Computed values

## 4H-carborundum, mercury atom occupying a silicon lattice site (Hg_{Si}), lowest-energy configuration for each charge state
DFT (r2SCAN) results
remark: not checked against measurements
lowest principal value of the elastic dipole tensor for q = -1, EF = E_VBM (positive = expansive): 9.9 eV
P2 (principal elastic dipole components ordered P1 ≤ P2 ≤ P3, positive = expansive), q = -1, EF = E_VBM: 17.0 eV
most positive principal value of the elastic dipole tensor for charge state -1, Fermi level pinned at the VBM (positive for an expansive defect): 22.1 eV

## monoclinic hafnium dioxide, pair made of a titanium atom occupying a hafnium lattice site and fluorine at an interstitial site (Ti_{Hf}–Fᵢ), lowest-energy configuration for each charge state
hybrid DFT (HSE06) results
remark: the pair may not be bound; the supercell may bias an open shell's anisotropy; not checked against measurements
lowest principal value of the elastic dipole tensor for q = -3, EF = E_VBM (positive = expansive): 2.9 eV
P2 (principal elastic dipole components ordered P1 ≤ P2 ≤ P3, positive = expansive), q = -3, EF = E_VBM: 5.5 eV
most positive principal value of the elastic dipole tensor for charge state -3, Fermi level pinned at the VBM (positive for an expansive defect): 14.4 eV